Computed values

SmMnO3 [Pnma]
functional: r2SCAN+U
rms displacement at 298 K (Sm, a): 0.065 Å
rms displacement at 298 K (Sm, b): 0.065 Å
rms displacement at 298 K (Sm, c): 0.069 Å
rms displacement at 298 K (Mn, a): 0.070 Å
rms displacement at 298 K (Mn, b): 0.058 Å
rms displacement at 298 K (Mn, c): 0.060 Å